Calculations on a neutral O-site vacancy (site 2 of 3) in MgNi2O4 (space group C2/m, #12) (periodic cell with 28 atoms) with HSE06 yield an electronic DOS in a window of about ±0.4 eV centered on the Fermi energy of 0.019 states/eV per atom, a net μ_spin per cell of 8 μ_B and a maximum spin magnetic moment on a single atom of 1.681 μ_B. Calculations on ordered Hf0.5Ti1.5Ga (space group Pmc21, #26) with r2SCAN yield a mean atomic volume of 17.4 Å^3/atom. With HSE06, we obtain for Hf at the Zr position in AlC2Ta2Zr (space group P63/mmc, #194) (1 of 8 replaced) (remark: doubtful: it includes the strain energy of another functional's geometry) a substitution energy of -0.03 eV. Calculations on K2O4U (space group Cmmm, #65) with PBEsol yield a lattice parameter a of 7.867 Å, a cell parameter along the b axis of 10.62 Å and a lattice parameter c of 3.515 Å. Calculations on GeO6Si2 (space group Cm, #8) with HSE06 yield a theoretical E_g of 6.29 eV. With r2SCAN, we obtain for Fe12Ge2InZn (space group I4/mmm, #139) a magnetization M of 1.87 μB/atom. Calculations on Se at the S position (site 1 of 3) in Ag2CdS4Si (space group Pmn21, #31) (1 of 16 replaced) with LAK (remark: doubtful: it includes the strain energy of another functional's geometry) yield a substitution energy of 0.45 eV. Calculations on a neutral Te-site vacancy (site 2 of 2) in Ga8S3Se3Te2 (space group P1, #1) (periodic cell with 32 atoms) with r2SCAN+D4 yield a theoretical widest DOS gap near the Fermi level E_F of 0.458 eV and a theoretical HOMO-LUMO gap of 0.458 eV.